DFT-HSE06 predicts that the AgLi2NaI4(100) surface (I-42m, tetragonal) (film thickness 6.6 Å) has a VBM depth below vacuum of 6.52 eV.